Simulation summary

Within r2SCAN meta-GGA, Fe at the Σ5 (310)[001] symmetric tilt grain boundary in fcc Cu (one solute atom per 0.81 nm²) (remark: not checked against measurements) is found to have a ΔE_seg,FS from substitutional bulk Cu, solute in as-cleaved position, negative if bound of 0.17 eV. Hf at the coincidence interface of Cu(111) with Ti-terminated TiN(111) (one solute atom per 0.66 nm², matched at 4:3 surface cells, rotated by 30°, TiN strained by -2.4% and -2.4%) was studied in r2SCAN meta-GGA (remark: not checked against measurements; an idealized interface, with no sites tried inside the TiN; the conductor would break within itself first), where its ΔE_seg (free surface) for a solute moving from a bulk Cu substitutional site onto the Cu fracture surface, negative if bound equals -0.10 eV.